At the r2SCAN level, CdIn2GeO6 [P-6m2] shows a density of states within about 0.2 eV of the Fermi level of 0.073 states/eV per atom.

According to PET-OMat-S (machine-learned potential), Ga4AlP5 [Imm2] (-1.5% biaxial strain in the (010) plane, other dimensions held) has an energy relative to the unstrained cell of 5.790 meV/atom and a mean in-plane stress, positive in tension of -3.040 GPa.